compound & symmetry & functional & remark & energy of mixing from MgCdZnS3 and MgCdZnSe3 in the Imm2 structure [meV/atom] \\
\hline
monoclinic Zn2Cd2Mg2Se5S & No. 5 & r²SCAN-L & doubtful: it includes the strain energy of another functional's geometry & 0.833 \\